Simulation summary

crystal & space group & system & functional & remark & theoretical band gap [eV] & expt. \\
\hline
ZnAl2SnN4 & I-4 & - & HISS & - & 3.86 & - \\
PtSnHf2Se8 & P3m1 & lattice parameters set to Hf2SnPtS8 values & EV93 & - & 0.00 & - \\
CoMnSe2 & P-4m2 & - & optB86b-vdW & doubtful & 0.00 & - \\
Zn2Mg3S5 & R-3m & - & DD-r²SCANH & - & 2.99 & - \\
BiGaO3 & Cm & - & r²SCANh+SOC & - & 3.22 & - \\
NaBrF2 & P6_3/mmc & - & evGW0@PBEsol & - & 5.62 & - \\
NiCoZrHf & Amm2 & (001) in-plane biaxial strain of -2% & DFT-HSE06 & - & 0.00 & - \\
SrTiF6 & R-3m & - & r²SCAN0 & - & 7.75 & - \\
ZrMg2S3O & Cm & - & TM & - & 2.10 & - \\
Ga5InP3As3 & P3m1 & lattice parameters set to InGa5P3Sb3 values & DFT-HSE06 & - & 0.34 & - \\
B2PAs & Pmc21 & - & MN12-SX & - & 1.42 & - \\
MgNa2C2O6 & R-3m & - & evGW0@PBEsol & - & 7.40 & - \\
Rh2InCu3O6 & C2/m & - & PBEsol0 & - & 2.99 & - \\
ZnAgHf4N2 & P-6m2 & - & HISS+SOC & - & 0.00 & - \\
Pt5Ce & P6/mmm & - & DFT-PBEsol & - & 0.00 & band gap = 0 eV (a metal, no gap) \\
ZnPd3 & I4/mmm & - & HSE12s & - & 0.00 & - \\
Ba2SrSO6 & Fm-3m & - & TASK & - & 5.18 & - \\
LuSbO4 & C2/m & - & optB88-vdW & - & 2.53 & - \\
cubic Al3Ti & - & uniaxial strain ε = +1% along [110] & GW (G0W0@PBE) & - & 0.00 & unstrained Al3Ti (phase not stated): band gap = 0 eV (metallic, no gap) \\
BS & P-3m1 & - & HSE06+D3(BJ) & - & 3.02 & BS (rhombohedral (r-BS), R-3m): optical gap = 3.1 eV (powder, absorption onset at 400 nm, p-type, UV-vis absorption) \\
Cu3BS4 & I-42m & - & DFT (LDA) & - & 0.00 & - \\
Si2CN4 & Aea2 & +1.2% uniaxial strain along [100] & DFT-HSE06 & - & 5.76 & - \\
NaBHfO4 & I-4 & on the lattice of NaBTiO4 & HISS & - & 7.10 & - \\
Ga3N2Sb & Cm & - & DFT-HSE06 & - & 0.00 & - \\